First-principles data

When the (210) surface of Sc2MgGe2 (P4/mbm) is calculated with r2SCAN meta-GGA, the work function Φ is 4.2 eV.

When Ta4W(231) surface (I4/m) is calculated with r2SCAN+rVV10, the work function Φ is 4.3 eV.

When Zr5Sb3S(21-32) surface (P63/mcm) is calculated with DFT (PBEsol), the work function Φ is 3.9 eV.

We ran r2SCAN meta-GGA on Nb2Ru6B(110) surface (Fm-3m) and found that its work function Φ is 4.2 eV.

We ran r2SCAN meta-GGA on the (0001) surface of Lu2Pd3Ga (P-3m1) and found that its work function Φ is 4.5 eV.

When Zr4NiCu(103) surface (I422) (no spin) is calculated with r2SCAN meta-GGA, the work function Φ is 3.7 eV.

When AuCu3-type ScGa3(111) surface is calculated with r2SCAN meta-GGA, the work function Φ is 4.3 eV.

When ordered Mg0.5Zn0.5Ga(010) surface (Pnma) is calculated with r2SCAN meta-GGA, the work function Φ is 4.2 eV.

We ran r2SCAN meta-GGA on ZrTi2C(010) surface (Cmmm) and found that its work function Φ is 3.3 eV.

When SrPdIn4(010) surface (Cmcm) is calculated with r2SCAN meta-GGA, the work function Φ is 4.0 eV.

When the (112) surface of SrPtIn4 (Cmcm) is calculated with r2SCAN+rVV10, the work function Φ is 3.9 eV.

When Y4Ga2O(10-1) surface (P21/m) is calculated with DFT (PBEsol), the work function Φ is 3.5 eV.

When Ti4AgIn(131) surface (Cmmm) is calculated with r2SCAN meta-GGA, the work function Φ is 4.4 eV.

We ran r2SCAN meta-GGA on the (101) surface of Ca2Pt2Ge (C2/c) and found that its work function Φ is 3.3 eV.

When Fe5Ga3(111) surface (Cmmm) is calculated with r2SCAN meta-GGA, the work function Φ is 4.3 eV.

We ran r2SCAN meta-GGA on Ir3Cu(211) surface (Pm-3m) and found that its work function Φ is 5.2 eV.

We ran r2SCAN meta-GGA on the (031) surface of HfZr7 (Immm) and found that its work function Φ is 3.8 eV.

We ran r2SCAN meta-GGA on Mn5Ga3(10-12) surface (P63/mcm) and found that its work function Φ is 4.4 eV.

When the (0001) surface of Rh3Pd2 (R-3m) is calculated with r2SCAN+rVV10, the work function Φ is 5.1 eV.

We ran r2SCAN meta-GGA on ThIr2Si2(103) surface (P4/nmm) and found that its work function Φ is 4.1 eV.

When the (021) surface of HfAg3 (Pmmn) is calculated with r2SCAN meta-GGA, the work function Φ is 4.3 eV.

When CaBi2(101) surface (Cmcm) is calculated with r2SCAN+rVV10, the work function Φ is 3.7 eV.

We ran r2SCAN meta-GGA on LaNi2In2(40-1) surface (C2/m) (no spin) and found that its work function Φ is 3.8 eV.

When Co3GaGe2(20-21) surface (P6/mmm) is calculated with r2SCAN meta-GGA, the work function Φ is 4.6 eV.

When La5Au2(100) surface (C2/c) is calculated with r2SCAN meta-GGA, the work function Φ is 2.5 eV.

We ran r2SCAN meta-GGA on Fe4Zn(20-25) surface (R-3m) and found that its work function Φ is 3.8 eV.

When Sn6Se5(22-1) surface (C2/m) is calculated with r2SCAN+rVV10, the work function Φ is 4.4 eV.

We ran r2SCAN+rVV10 on Nb8Fe(133) surface (Fmmm) and found that its work function Φ is 4.6 eV.

When Fe8Al3(11-20) surface (R-3m) is calculated with r2SCAN meta-GGA, the work function Φ is 4.7 eV.

In experiments on Cr2B (phase not stated), the work function is 2.58 eV (298 K). We ran r2SCAN meta-GGA on tetragonal Cr2B(312) surface (no spin) and found that its work function Φ is 4.6 eV.

We ran r2SCAN meta-GGA on Zr3AlN(130) surface (Cmcm) and found that its work function Φ is 3.7 eV.

We ran r2SCAN meta-GGA on VMn2B4(110) surface (Immm) and found that its work function Φ is 4.7 eV.